Relaxed structures from a DFT study of these cases:
- B on Si's site with added H near the interface of pseudomorphic Si0.75Ge0.25 on Si(001)
- B on Si's site near the interface of pseudomorphic Si0.75Ge0.25 on Si(001)

They can include metastable forms and reference structures, such as a clean host or a free molecule. Learned potentials proposed many of the starting structures, and made any amorphous part.

A periodic cell (BGe30HSi209, charge -2), relaxed in r2SCAN:
241
Lattice="12.174 0 0 0 12.174 0 0 0 32.9198" pbc="T T T"
Si 7.918 0.598 0.693
Si 11.565 1.853 0.696
Si 3.04 3.031 0.715
Si 6.682 4.286 0.693
Ge 10.345 5.474 0.719
Si 1.831 6.684 0.713
Si 5.473 7.925 0.71
Ge 9.124 9.134 0.717
Ge 0.63 10.308 0.695
Si 4.272 11.564 0.721
Ge 0.015 0.025 2.095
Si 3.661 1.214 2.087
Ge 7.312 2.442 2.089
Si 10.97 3.63 2.112
Si 2.408 4.848 2.067
Si 6.108 6.106 2.06
Si 9.752 7.308 2.127
Si 1.233 8.478 2.115
Si 4.862 9.736 2.093
Si 8.476 10.976 2.095
Ge 4.252 5.492 3.443
Si 7.914 6.706 3.444
Si 1.868 0.606 3.475
Si 5.473 1.793 3.468
Si 9.166 3.026 3.486
Si 0.605 4.271 3.465
Si 11.583 7.891 3.483
Si 3.045 9.131 3.471
Si 6.677 10.347 3.47
Ge 10.311 11.564 3.506
Si 3.615 7.312 4.847
Si 7.303 8.509 4.801
Si 10.98 9.704 4.837
Si 2.474 10.966 4.829
Si 6.092 12.171 4.848
Si 9.723 1.238 4.902
Ge 1.212 2.43 4.874
Ge 4.873 3.621 4.884
Ge 8.535 4.874 4.862
Si 0.005 6.07 4.86
Si 7.893 0.628 6.236
Si 1.826 6.671 6.229
Ge 5.485 7.874 6.214
Ge 9.146 9.069 6.216
Ge 0.632 10.357 6.229
Si 4.267 11.607 6.212
Si 11.539 1.82 6.278
Si 3.034 3.042 6.292
Si 6.711 4.245 6.274
Si 10.386 5.459 6.262
Si 0.011 0.019 7.646
Si 3.66 1.217 7.627
Si 7.309 2.43 7.629
Si 2.434 4.868 7.633
Si 6.085 6.043 7.637
Si 9.732 7.239 7.639
Si 1.214 8.482 7.591
Ge 4.887 9.773 7.609
Ge 8.542 10.96 7.63
Si 10.963 3.645 7.65
Si 1.839 0.626 8.999
Si 5.481 1.845 8.986
Si 9.13 3.024 9.006
Si 0.62 4.258 9.013
Si 4.265 5.434 9
Si 7.909 6.64 8.987
Ge 11.572 7.898 9.025
Ge 3.011 9.121 9.004
Si 6.714 10.33 9.018
Si 10.393 11.559 9.022
Ge 6.122 0.014 10.378
Si 9.753 1.197 10.357
Si 1.26 2.449 10.373
Si 4.872 3.634 10.395
Si 8.49 4.837 10.367
Si 0.049 6.059 10.414
Ge 3.662 7.253 10.427
Ge 7.306 8.477 10.409
Si 10.96 9.75 10.419
Si 2.373 10.966 10.365
Ge 10.326 5.501 11.746
Si 7.974 0.603 11.771
Ge 11.594 1.794 11.755
Si 3.047 3.067 11.778
Si 6.685 4.265 11.769
Si 1.838 6.644 11.836
Si 5.492 7.826 11.838
Si 9.143 9.148 11.788
Si 0.614 10.334 11.78
Ge 4.224 11.54 11.751
Si 3.577 1.203 13.109
Si 7.383 2.451 13.085
Si 1.245 8.513 13.135
Ge 10.957 3.655 13.191
Si 2.501 4.851 13.226
Si 6.057 6.013 13.233
Si 9.699 7.327 13.152
Ge 4.88 9.688 13.191
Si 8.538 10.96 13.158
Si 0.021 12.133 13.172
Ge 5.568 1.586 14.332
Si 1.829 0.58 14.54
Si 0.652 4.251 14.53
Si 7.906 6.683 14.528
Ge 11.555 7.94 14.519
Si 6.74 10.33 14.547
Si 10.361 11.556 14.521
Si 9.094 3.082 14.559
Si 3.023 9.088 14.563
Si 4.304 5.348 14.711
H 5.114 2.886 15.391
Ge 9.744 1.229 15.912
Ge 1.307 2.454 15.943
Si 8.43 4.87 15.931
Ge 12.171 6.061 15.938
Si 3.655 7.274 15.917
Si 7.31 8.503 15.91
Si 10.947 9.771 15.925
Si 2.439 10.938 15.905
Si 6.113 12.104 15.949
B 4.786 3.918 16.116
Si 3.227 3.181 17.22
Si 6.497 4.281 17.194
Si 7.894 0.628 17.309
Si 11.597 1.853 17.306
Si 10.279 5.461 17.288
Si 1.847 6.713 17.316
Si 5.467 7.935 17.276
Si 9.124 9.138 17.277
Si 0.606 10.371 17.277
Si 4.245 11.584 17.28
Si 0.004 0.017 18.648
Si 3.672 1.291 18.593
Si 7.249 2.496 18.593
Si 6.074 6.1 18.628
Si 9.731 7.311 18.64
Si 1.214 8.545 18.644
Si 4.865 9.76 18.638
Si 8.511 10.964 18.646
Si 10.941 3.664 18.654
Si 2.445 4.879 18.652
Si 1.847 0.652 19.97
Si 5.478 1.838 19.997
Si 9.092 3.059 19.976
Si 0.606 4.279 19.999
Si 4.259 5.508 20.011
Si 7.9 6.706 19.995
Si 11.561 7.925 19.998
Si 3.042 9.154 20.004
Si 6.688 10.36 20.007
Si 10.344 11.578 20
Si 9.717 1.236 21.346
Si 2.439 10.994 21.347
Si 6.085 0.017 21.363
Si 1.213 2.451 21.356
Si 4.866 3.669 21.36
Si 8.514 4.881 21.357
Si 12.172 6.102 21.362
Si 3.648 7.327 21.371
Si 7.296 8.531 21.364
Si 10.951 9.751 21.36
Si 7.909 0.619 22.724
Si 11.553 1.842 22.706
Si 3.039 3.061 22.719
Si 6.691 4.273 22.723
Si 10.342 5.49 22.716
Si 1.821 6.715 22.725
Si 5.474 7.929 22.73
Si 9.124 9.142 22.722
Si 0.61 10.373 22.708
Si 4.259 11.584 22.723
Si 12.164 0.017 24.076
Si 3.647 1.234 24.081
Si 7.301 2.445 24.084
Si 10.952 3.664 24.079
Si 2.43 4.884 24.082
Si 6.083 6.098 24.084
Si 9.734 7.314 24.082
Si 1.213 8.544 24.079
Si 4.867 9.756 24.085
Si 8.518 10.967 24.086
Si 1.819 0.624 25.44
Si 5.475 1.837 25.444
Si 9.129 3.052 25.444
Si 0.605 4.273 25.443
Si 4.258 5.488 25.444
Si 7.912 6.704 25.446
Si 11.562 7.928 25.442
Si 3.04 9.145 25.444
Si 6.693 10.359 25.447
Si 10.346 11.577 25.446
Si 6.082 0.01 26.808
Si 9.738 1.227 26.808
Si 1.215 2.447 26.806
Si 4.867 3.661 26.806
Si 8.518 4.875 26.806
Si 12.17 6.098 26.804
Si 3.648 7.315 26.803
Si 7.303 8.53 26.807
Si 10.954 9.749 26.806
Si 2.43 10.971 26.803
Si 7.909 0.616 28.168
Si 11.566 1.837 28.17
Si 3.043 3.052 28.168
Si 6.692 4.265 28.169
Si 10.345 5.482 28.165
Si 1.825 6.706 28.165
Si 5.477 7.918 28.164
Si 9.129 9.139 28.169
Si 0.609 10.357 28.166
Si 4.256 11.575 28.169
Si 0.003 0.008 29.53
Si 3.651 1.227 29.534
Si 7.298 2.438 29.534
Si 10.955 3.66 29.538
Si 2.435 4.879 29.528
Si 6.078 6.089 29.528
Si 9.733 7.306 29.526
Si 1.219 8.531 29.529
Si 4.869 9.742 29.523
Si 8.52 10.966 29.532
Si 1.828 0.613 30.897
Si 5.475 1.83 30.903
Si 9.125 3.044 30.895
Si 0.616 4.268 30.894
Si 4.256 5.483 30.9
Si 7.904 6.7 30.885
Si 11.564 7.911 30.88
Si 3.052 9.129 30.891
Si 6.691 10.353 30.889
Si 10.351 11.577 30.888
Si 8.496 4.869 32.24
Si 0.02 6.098 32.248
Si 7.277 8.517 32.244
Si 10.954 9.737 32.222
Si 2.473 10.962 32.244
Si 9.743 1.22 32.261
Si 1.22 2.439 32.257
Si 4.857 3.655 32.267
Si 3.65 7.306 32.269
Si 6.087 12.173 32.262

A periodic cell (BGe30HSi209), relaxed in r2SCAN:
241
Lattice="12.174 0 0 0 12.174 0 0 0 32.9198" pbc="T T T"
Si 7.915 0.598 0.694
Si 11.563 1.853 0.699
Si 3.038 3.031 0.716
Si 6.681 4.286 0.696
Ge 10.344 5.474 0.721
Si 1.83 6.684 0.714
Si 5.47 7.925 0.711
Ge 9.121 9.134 0.719
Ge 0.629 10.308 0.697
Si 4.27 11.564 0.721
Ge 0.013 0.024 2.095
Si 3.659 1.214 2.088
Ge 7.31 2.442 2.09
Si 10.968 3.631 2.113
Si 2.407 4.849 2.068
Si 6.107 6.107 2.062
Si 9.751 7.308 2.126
Si 1.231 8.479 2.114
Si 4.859 9.736 2.094
Si 8.474 10.977 2.095
Ge 4.25 5.493 3.445
Si 7.913 6.707 3.445
Si 1.864 0.606 3.476
Si 5.471 1.794 3.47
Si 9.163 3.025 3.486
Si 0.604 4.272 3.467
Si 11.582 7.892 3.483
Si 3.042 9.131 3.473
Si 6.674 10.348 3.471
Ge 10.309 11.565 3.505
Si 3.614 7.314 4.848
Si 7.3 8.511 4.802
Si 10.976 9.706 4.839
Si 2.468 10.968 4.833
Si 6.089 12.172 4.849
Si 9.721 1.238 4.904
Ge 1.21 2.431 4.877
Ge 4.87 3.622 4.884
Ge 8.534 4.875 4.863
Si 0.005 6.074 4.865
Si 7.889 0.63 6.236
Si 1.825 6.676 6.233
Ge 5.482 7.876 6.213
Ge 9.142 9.071 6.216
Ge 0.624 10.36 6.233
Si 4.263 11.607 6.212
Si 11.536 1.822 6.28
Si 3.032 3.044 6.291
Si 6.708 4.247 6.271
Si 10.384 5.461 6.262
Si 0.005 0.022 7.649
Si 3.656 1.218 7.628
Si 7.306 2.433 7.629
Si 2.431 4.871 7.633
Si 6.083 6.046 7.635
Si 9.731 7.242 7.637
Si 1.212 8.489 7.593
Ge 4.883 9.775 7.609
Ge 8.539 10.962 7.628
Si 10.96 3.648 7.65
Si 1.835 0.627 9.003
Si 5.478 1.847 8.987
Si 9.126 3.027 9.007
Si 0.616 4.262 9.013
Si 4.263 5.439 8.998
Si 7.907 6.643 8.986
Ge 11.569 7.901 9.024
Ge 3.01 9.128 9.009
Si 6.711 10.33 9.016
Si 10.383 11.562 9.027
Ge 6.121 0.015 10.374
Si 9.748 1.204 10.365
Si 1.253 2.452 10.374
Si 4.869 3.637 10.39
Si 8.489 4.841 10.368
Si 0.045 6.063 10.415
Ge 3.66 7.256 10.424
Ge 7.306 8.479 10.406
Si 10.958 9.753 10.42
Si 2.372 10.972 10.374
Ge 10.325 5.504 11.747
Si 7.967 0.601 11.772
Ge 11.59 1.796 11.76
Si 3.044 3.071 11.772
Si 6.68 4.267 11.764
Si 1.835 6.647 11.834
Si 5.491 7.83 11.83
Si 9.142 9.147 11.785
Si 0.61 10.334 11.783
Ge 4.229 11.543 11.752
Si 3.563 1.212 13.113
Si 7.378 2.458 13.091
Si 1.242 8.513 13.137
Ge 10.955 3.66 13.191
Si 2.495 4.854 13.223
Si 6.06 6.02 13.229
Si 9.699 7.33 13.152
Ge 4.877 9.688 13.191
Si 8.539 10.959 13.159
Si 0.014 12.133 13.173
Ge 5.552 1.593 14.354
Si 1.822 0.575 14.545
Si 0.649 4.252 14.532
Si 7.905 6.688 14.531
Ge 11.554 7.939 14.52
Si 6.74 10.326 14.544
Si 10.357 11.554 14.525
Si 9.096 3.08 14.562
Si 3.022 9.085 14.563
Si 4.305 5.347 14.7
H 5.163 2.878 15.379
Ge 9.746 1.228 15.915
Ge 1.301 2.452 15.942
Si 8.436 4.874 15.931
Ge 12.172 6.061 15.939
Si 3.654 7.27 15.919
Si 7.309 8.504 15.914
Si 10.946 9.769 15.928
Si 2.438 10.932 15.906
Si 6.112 12.098 15.957
B 4.796 3.91 16.1
Si 3.229 3.166 17.212
Si 6.508 4.275 17.193
Si 7.898 0.624 17.312
Si 11.595 1.85 17.31
Si 10.284 5.459 17.29
Si 1.845 6.71 17.316
Si 5.466 7.931 17.277
Si 9.124 9.137 17.28
Si 0.605 10.367 17.28
Si 4.241 11.575 17.284
Si 3.674 1.286 18.597
Si 7.249 2.491 18.599
Si 2.453 4.875 18.647
Si 6.071 6.097 18.632
Si 9.731 7.309 18.643
Si 1.214 8.542 18.647
Si 4.864 9.754 18.644
Si 0.004 0.014 18.651
Si 10.942 3.662 18.656
Si 8.512 10.961 18.652
Si 1.847 0.648 19.973
Si 5.478 1.835 20.003
Si 9.093 3.056 19.978
Si 0.611 4.272 19.995
Si 4.258 5.503 20.016
Si 7.9 6.702 19.995
Si 11.561 7.922 20
Si 3.04 9.149 20.008
Si 6.688 10.356 20.011
Si 10.345 11.574 20.003
Si 9.718 1.233 21.349
Si 2.44 10.99 21.349
Si 6.085 0.013 21.367
Si 1.214 2.448 21.358
Si 4.867 3.665 21.363
Si 8.514 4.878 21.358
Si 0.003 6.097 21.359
Si 3.647 7.324 21.375
Si 7.296 8.525 21.364
Si 10.951 9.748 21.363
Si 7.91 0.616 22.727
Si 11.553 1.838 22.709
Si 3.039 3.058 22.722
Si 6.692 4.269 22.726
Si 10.346 5.485 22.715
Si 1.821 6.711 22.728
Si 5.474 7.925 22.732
Si 9.125 9.137 22.724
Si 0.61 10.369 22.712
Si 4.258 11.581 22.726
Si 12.164 0.014 24.077
Si 3.647 1.232 24.085
Si 7.302 2.443 24.087
Si 10.953 3.661 24.08
Si 2.43 4.882 24.086
Si 6.084 6.095 24.088
Si 9.737 7.309 24.081
Si 1.213 8.542 24.081
Si 4.866 9.753 24.088
Si 8.518 10.963 24.088
Si 1.818 0.621 25.442
Si 5.475 1.834 25.447
Si 9.129 3.049 25.446
Si 0.604 4.27 25.445
Si 4.258 5.486 25.447
Si 7.913 6.701 25.446
Si 11.562 7.924 25.443
Si 3.039 9.142 25.446
Si 6.692 10.356 25.449
Si 10.345 11.573 25.447
Si 6.082 0.008 26.81
Si 9.737 1.225 26.811
Si 1.214 2.445 26.809
Si 4.867 3.659 26.808
Si 8.518 4.873 26.809
Si 12.17 6.096 26.807
Si 3.648 7.313 26.805
Si 7.304 8.527 26.807
Si 10.954 9.747 26.809
Si 2.43 10.969 26.805
Si 7.908 0.614 28.171
Si 11.565 1.834 28.173
Si 3.043 3.05 28.17
Si 6.691 4.263 28.171
Si 10.344 5.481 28.169
Si 1.825 6.703 28.168
Si 5.477 7.915 28.164
Si 9.128 9.138 28.171
Si 0.608 10.354 28.168
Si 4.255 11.573 28.171
Si 0.003 0.006 29.531
Si 3.65 1.225 29.536
Si 7.298 2.436 29.536
Si 10.955 3.658 29.539
Si 2.435 4.877 29.53
Si 6.078 6.088 29.529
Si 9.732 7.306 29.527
Si 1.219 8.529 29.53
Si 4.87 9.74 29.523
Si 8.519 10.964 29.534
Si 1.827 0.611 30.898
Si 5.473 1.829 30.905
Si 9.124 3.042 30.896
Si 0.615 4.267 30.895
Si 4.255 5.482 30.901
Si 7.902 6.699 30.887
Si 11.563 7.91 30.881
Si 3.053 9.127 30.892
Si 6.69 10.352 30.891
Si 10.35 11.575 30.889
Si 8.495 4.868 32.243
Si 7.275 8.517 32.246
Si 10.953 9.737 32.226
Si 2.472 10.961 32.245
Si 9.742 1.22 32.264
Si 1.219 2.438 32.26
Si 4.856 3.655 32.268
Si 0.018 6.098 32.25
Si 3.649 7.306 32.27
Si 6.086 12.172 32.264

A periodic cell (BGe30HSi209), relaxed in r2SCAN:
241
Lattice="12.174 0 0 0 12.174 0 0 0 32.9198" pbc="T T T"
Si 7.91 0.591 0.693
Si 11.559 1.845 0.699
Si 3.033 3.023 0.717
Si 6.676 4.278 0.696
Ge 10.338 5.466 0.721
Si 1.824 6.675 0.714
Si 5.465 7.918 0.712
Ge 9.117 9.127 0.719
Ge 0.624 10.3 0.696
Si 4.265 11.556 0.721
Ge 0.007 0.016 2.094
Si 3.653 1.206 2.088
Ge 7.304 2.434 2.091
Si 10.962 3.623 2.114
Si 2.401 4.841 2.069
Si 6.1 6.1 2.063
Si 9.744 7.3 2.126
Si 1.223 8.47 2.113
Si 4.852 9.73 2.096
Si 8.467 10.97 2.094
Ge 4.242 5.488 3.447
Si 7.905 6.701 3.447
Si 1.857 0.599 3.476
Si 5.464 1.787 3.469
Si 9.156 3.018 3.488
Si 0.596 4.266 3.469
Si 11.573 7.886 3.484
Si 3.031 9.125 3.472
Si 6.666 10.343 3.471
Ge 10.3 11.56 3.504
Si 7.29 8.507 4.804
Si 10.962 9.702 4.837
Si 2.454 10.96 4.834
Si 6.082 12.167 4.85
Si 9.713 1.231 4.907
Ge 1.199 2.424 4.877
Ge 4.861 3.616 4.884
Ge 8.525 4.869 4.863
Si 12.17 6.069 4.867
Si 3.604 7.31 4.85
Si 7.88 0.625 6.24
Si 1.813 6.678 6.236
Ge 5.471 7.875 6.216
Ge 9.13 9.07 6.219
Ge 0.603 10.363 6.234
Si 4.253 11.597 6.207
Si 11.526 1.816 6.285
Si 3.021 3.037 6.29
Si 6.7 4.24 6.271
Si 10.374 5.455 6.264
Si 3.639 1.204 7.619
Si 7.295 2.428 7.633
Si 2.416 4.866 7.629
Si 6.071 6.04 7.632
Si 9.722 7.239 7.635
Si 1.194 8.496 7.593
Ge 4.877 9.774 7.616
Ge 8.527 10.959 7.637
Si 12.159 0.019 7.663
Si 10.949 3.642 7.654
Si 1.824 0.621 9.005
Si 5.461 1.82 8.974
Si 9.117 3.022 9.015
Si 0.606 4.256 9.017
Si 4.25 5.429 8.991
Si 7.896 6.637 8.981
Ge 11.554 7.902 9.026
Ge 2.987 9.157 9.006
Si 6.7 10.335 9.032
Si 10.358 11.571 9.048
Ge 6.108 0.014 10.398
Si 9.708 1.209 10.4
Si 1.242 2.442 10.374
Si 4.825 3.602 10.364
Si 8.475 4.842 10.367
Si 0.028 6.061 10.413
Ge 3.613 7.261 10.387
Ge 7.307 8.469 10.405
Si 10.947 9.754 10.426
Si 2.38 10.993 10.405
Si 6.662 4.182 11.717
Si 7.92 0.642 11.827
Ge 11.581 1.783 11.758
Si 3.028 3.031 11.783
Ge 10.316 5.487 11.756
Si 1.82 6.644 11.833
Si 5.436 7.877 11.782
Si 9.129 9.164 11.8
Si 0.605 10.335 11.785
Ge 4.224 11.596 11.806
Si 5.749 5.908 13.014
Si 9.789 7.362 13.145
Si 1.272 8.522 13.133
Si 3.643 1.265 13.212
Si 7.257 2.45 13.197
Ge 10.958 3.643 13.192
Si 2.476 4.835 13.203
Ge 4.88 9.71 13.204
Si 8.531 10.98 13.169
Si 0.016 12.129 13.179
H 7.121 6.369 13.68
Si 1.837 0.567 14.53
Si 9.084 3.076 14.534
Si 0.649 4.229 14.537
Ge 11.616 7.954 14.546
Si 10.358 11.563 14.53
Si 3.042 9.072 14.573
Si 6.724 10.401 14.556
Ge 5.401 2.021 14.692
Si 4.276 5.247 14.734
Si 8.198 6.802 14.761
Si 6.07 0.041 15.918
Ge 9.732 1.234 15.92
Ge 1.309 2.424 15.945
B 4.868 3.676 15.943
Ge 0.02 6.046 15.944
Si 3.671 7.232 15.905
Si 10.957 9.78 15.937
Si 2.45 10.927 15.909
Si 8.469 4.822 15.981
Si 7.295 8.595 15.962
Si 6.478 4.206 17.14
Si 3.283 3.117 17.156
Si 7.882 0.603 17.305
Si 11.598 1.837 17.307
Si 10.319 5.445 17.318
Si 1.87 6.684 17.321
Si 5.467 7.896 17.285
Si 9.151 9.146 17.31
Si 0.622 10.358 17.285
Si 4.267 11.561 17.277
Si 3.68 1.261 18.59
Si 7.261 2.473 18.591
Si 2.49 4.824 18.613
Si 6.081 6.039 18.601
Si 1.227 8.524 18.643
Si 4.868 9.735 18.637
Si 0.011 0.004 18.653
Si 10.964 3.638 18.672
Si 9.741 7.296 18.653
Si 8.521 10.965 18.665
Si 1.856 0.636 19.973
Si 5.485 1.819 19.994
Si 9.099 3.043 19.978
Si 0.646 4.252 19.985
Si 4.27 5.479 20.003
Si 7.898 6.671 19.98
Si 11.575 7.907 20.002
Si 3.048 9.133 20.007
Si 6.692 10.336 20.008
Si 10.356 11.566 20.011
Si 2.446 10.976 21.346
Si 9.725 1.222 21.353
Si 1.226 2.433 21.36
Si 4.876 3.647 21.359
Si 8.522 4.862 21.357
Si 0.021 6.076 21.351
Si 3.656 7.302 21.364
Si 7.299 8.5 21.353
Si 10.96 9.733 21.363
Si 6.09 12.171 21.361
Si 7.914 0.599 22.724
Si 11.561 1.827 22.71
Si 3.05 3.043 22.723
Si 6.699 4.253 22.723
Si 10.358 5.469 22.708
Si 1.832 6.695 22.724
Si 5.479 7.907 22.726
Si 9.129 9.116 22.715
Si 0.617 10.355 22.712
Si 4.264 11.566 22.723
Si 12.169 0.001 24.076
Si 3.653 1.216 24.085
Si 7.306 2.426 24.085
Si 10.959 3.648 24.08
Si 2.437 4.867 24.085
Si 6.089 6.079 24.085
Si 9.745 7.293 24.076
Si 1.221 8.525 24.078
Si 4.871 9.737 24.082
Si 8.522 10.944 24.081
Si 1.822 0.608 25.441
Si 5.479 1.82 25.446
Si 9.133 3.036 25.444
Si 0.609 4.258 25.444
Si 4.263 5.473 25.446
Si 7.919 6.686 25.442
Si 11.567 7.911 25.44
Si 3.045 9.129 25.443
Si 6.696 10.341 25.445
Si 10.348 11.558 25.442
Si 9.739 1.21 26.808
Si 1.216 2.432 26.808
Si 4.869 3.645 26.807
Si 8.52 4.859 26.807
Si -0.001 6.084 26.806
Si 3.651 7.3 26.803
Si 7.308 8.513 26.803
Si 10.957 9.733 26.806
Si 2.433 10.955 26.803
Si 6.085 12.167 26.807
Si 7.909 0.602 28.169
Si 11.565 1.822 28.171
Si 3.044 3.039 28.169
Si 6.692 4.251 28.17
Si 10.345 5.469 28.167
Si 1.826 6.692 28.166
Si 5.479 7.903 28.162
Si 9.13 9.126 28.168
Si 0.61 10.342 28.166
Si 4.257 11.561 28.169
Si 3.65 1.214 29.534
Si 7.297 2.424 29.534
Si 10.954 3.646 29.537
Si 2.434 4.866 29.529
Si 6.077 6.077 29.529
Si 9.732 7.294 29.526
Si 1.219 8.518 29.529
Si 4.87 9.728 29.522
Si 8.519 10.952 29.532
Si 0.003 12.168 29.529
Si 1.825 0.601 30.897
Si 5.471 1.82 30.904
Si 9.122 3.033 30.895
Si 0.613 4.256 30.893
Si 4.254 5.472 30.901
Si 7.9 6.689 30.886
Si 11.561 7.9 30.88
Si 3.051 9.117 30.891
Si 6.688 10.342 30.89
Si 10.349 11.565 30.888
Si 8.491 4.859 32.243
Si 0.014 6.088 32.25
Si 7.271 8.508 32.246
Si 10.949 9.727 32.225
Si 2.469 10.951 32.245
Si 9.739 1.21 32.264
Si 1.216 2.429 32.259
Si 4.853 3.646 32.268
Si 3.645 7.296 32.27
Si 6.082 12.163 32.263
